DFT results

The (101) face of Tb₂ZnS₄ (Pnma) (another termination) was studied in r2SCAN, where its surface energy σ equals 0.9 J/m2. Within r2SCAN, the (110) face of Cs₃W₂Si₂N₈ (I4̄2d) is found to have a workfunction of 4.0 eV. Within r²SCAN+rVV10, GdBi₁₈Sb₅Se₃₆ (Pm) is found to have a V/N of 29 Å³ per atom. Within r²SCAN0, CaMg15SnSi7O32 (Cm) is found to have a net magnetic moment μ of 0.0 Bohr magnetons per atom. Within r²SCAN+rVV10, La₃CuSiSe₇ (P6₃) is found to have a mass per unit volume of 5.81 g/cm^3, an energy above the convex hull of competing phases of -58 meV/atom and an atomisation energy per atom of 5.08 eV/atom. When it is measured, the density is 5.836 g/cm³ (hexagonal, calculated from X-ray cell). CsCuZrSe₂S (Cmcm) (elements: metals) was studied in r2SCAN, where its lowest E_f (antisite pair) equals 1.96 eV. Within r2SCAN, the (202̄1) face of PbSiC₂ (P3m1) (remark: may be polar) is found to have a surface energy σ of 0.6 J/m2. Within r²SCAN+rVV10, Al₂Ge₅O₁₃ (C2/c) is found to have a mass per unit volume of 5.75 g/cm^3, an energy above the convex hull of competing phases of 26 meV/atom and an atomisation energy per atom of 5.49 eV/atom. ZnIn₂As₂Te (P3m1) was studied in HSE06, where its calculated bandgap equals 0.8 eV. Within r²SCAN+rVV10, BaAg2GeS4 (I222) is found to have an incompressibility of 48 GPa. Within r2SCAN, the (001) face of LiNi₈Ga₃O₁₆ (C2) (slab: large) is found to have a r2SCAN-calculated adsorption energy E_ads for OH of 0.89 eV, a r2SCAN-calculated adsorption energy E_ads for OOH of 3.73 eV and a r2SCAN adsorption energy difference (OH minus OOH) of -2.84 eV. ThUO4 (P4/mmm) was studied in HSE06, where its calculated direct gap Eg^dir equals 2.79 eV. Within r²SCAN+U, Ba₂MnO₃ (C2/c) is found to have a maximum magnetic moment on an individual atom of 3.85 μ_B, a saturation magnetization of 0.00 T and an E(lowest non-FM order) − E(FM) of -91 meV per magnetic atom. Within r2SCAN, CsTaF6 (R-3m) is found to have a V/N of 19 Å³ per atom. Within r²SCAN+rVV10, orthorhombic yttrium(III) fluoride (Pnma) is found to have a mass per unit volume of 5.12 g/cm^3, an energy above the convex hull of competing phases of -1084 meV/atom and an atomisation energy per atom of 6.29 eV/atom. Experiment gives it a density of 5.069 g/cm³ (orthorhombic YF3 type, X-ray density, X-ray diffraction) and a cohesive energy of 6.14 eV per atom (heats of formation). Within r²SCAN+rVV10, a neutral missing N atom in In₂AlN₃ (Imm2) (nitrogen chemical potential at its upper limit) is found to have an E_f of 1.6 eV. The (041) face of Zn₂GaGeSiAs₅ (C222₁) was studied in r²SCAN+rVV10, where its surface energy σ equals 0.9 J/m2. Within r2SCAN, In₈Al₈Se₇S₉ (P1̄) is found to have a shear modulus of 7 GPa and an elastic modulus of 18 GPa. SrPoO₃ (Pnma) was studied in r2SCAN, where its mass per unit volume equals 6.63 g/cm^3 and its atomisation energy per atom equals 4.46 eV/atom. BaSrZnTeO6 (P42/nnm) was studied in HSE06, where its calculated direct gap Eg^dir equals 3.01 eV and its calculated E_gap with SO coupling equals 3.01 eV. CrNbO4 (P-421m) was studied in r2SCAN, where its net magnetic moment μ equals 0.0 Bohr magnetons per atom. Y₅Ru₂Sb (I4/mcm) was studied in r2SCAN, where its net magnetic moment μ equals 0.0 Bohr magnetons per atom. The (010) face of Sr₅Cu₁₂ZrSi₆Se₂₄ (C2) was studied in r2SCAN, where its surface energy σ equals 0.2 J/m2. CsBeAlTe₃ (C2/c) was studied in r²SCAN+rVV10, where its shear modulus equals 13 GPa and its elastic modulus equals 35 GPa. D022 niobium trialuminide was studied in r²SCAN+rVV10, where its mass per unit volume equals 4.60 g/cm^3, its energy above the convex hull of competing phases equals -79 meV/atom, its atomisation energy per atom equals 4.98 eV/atom and its density of states at the Fermi level equals 0.13 per eV per atom. As measured, NbAl3 (DO22, I4/mmm) has a density of 4.5 g/cm³ (approximate). Within r2SCAN, the (112̄0) face of Ta₄PtZn₂ (P6₂22) is found to have a surface energy σ of 2.5 J/m2. The (100) face of δ-titanium(III) nitride (slab: large) was studied in the study of adsorption in BEEF-vdW (on RPBE's structures), where its BEEF-vdW error estimate for E_ads(H) equals 0.22 eV. Within r2SCAN, BaTcO3 (Pm-3m) is found to have a V/N of 13 Å³ per atom. The (012) face of Zr₃Ni (Pnma) (NM calculation) was studied in r2SCAN, where its surface energy σ equals 1.9 J/m2. Within HSE06, PbMg₄Zn₁₄Sn₃Te₂O₃₂ (C2) is found to have a calculated bandgap of 3.0 eV. Ag₂BeSnO₄ (I4̄) was studied in r²SCAN+rVV10, where its mass per unit volume equals 6.63 g/cm^3, its energy above the convex hull of competing phases equals 185 meV/atom and its atomisation energy per atom equals 4.50 eV/atom. Within HSE06, Zn₃BeSe₄ (P4̄m2) is found to have a valence-band Nv*K* at the HSE06 level of 0.8, a smallest principal hole effective mass (HSE06) of 0.53 m_e, a largest principal hole effective mass (HSE06) of 0.77 m_e, a minimum vertical separation between the two highest valence bands near the VBM (HSE06) of 0.09 eV, an assured Nv*K* for holes (HSE06) of 0.8 and an assured valence-band density of states effective mass at the HSE06 level of 0.50 m_e.